compound & system & functional & remark & result \\
\hline
vacuum-separated ZrO$_{2}$ ($\bar{1}$11) slab containing 6 cation layers and constructed from the monoclinic structure (space group P21/c) & H$_{2}$O-covered faces (2 per face), doped with 2 Al on Zr sites and 1 O vacancy per 44 Å² cell, dopants at the film center & one-shot HSE06 on r2SCAN+rVV10 orbitals and geometries & not checked against measurements & E$_{sol}$(Al) w.r.t. α-Al₂O₃ and monoclinic ZrO$_{2}$ 1.418 eV per Al \\
unsupported 6-cation-layer (010) slab cleaved from ferroelectric o-HfO$_{2}$ (Pca21) & polar along c, 2×1 lateral cell, bare faces, 2 Al for Hf with 1 O vacancy per 53 Å², dopants in the innermost layers & LDA on r2SCAN+rVV10 geometries & not checked against measurements; the doped film is only metastable & E$_{sol}$(Al) w.r.t. α-Al₂O₃ and monoclinic HfO$_{2}$ 0.733 eV per Al \\